Computed values

[DFT-PBE] wurtzite gallium phosphide (space group P63mc): mean electron effective mass = 0.18 electron masses [measured: GaP (zincblende, F-43m): electron mass = 0.35 m_e]
[DFT (LDA)] Al2In3P5 (space group R3m): mean electron effective mass = 0.10 electron masses
[DFT-PBEsol] GeSc2Te4 (space group Cccm): energy relative to the I-4m2 order = 13.08 meV/atom
[HSE06@PBE] Mo2W2S3Te5 (space group Pm), ε_[100] = -0.75%, uniaxial: calculated smallest direct gap = 1.373 eV
[DFT-PBEsol] InSc2N3 (space group Immm): lowest optical phonon at the zone centre (negative if imaginary) = 135.2 cm⁻¹
[HSE06@PBE] AlGaN2 (space group Pmc21), fixed InAlN2 cell: calculated smallest direct gap = 3.021 eV
[DFT-PBE] Sn3S2Se (space group P-3m1), +5.4% shear strain between [0001] and [1-100]: mean distance to the nearest neighbour = 2.868 Å, shortest distance from S to its first shell of neighbours = 2.851 Å, longest distance from S to its first shell of neighbours = 2.976 Å
[DFT-PBEsol] Hf3Si3N8 (space group Pm): volume = 13.1 Å³ per atom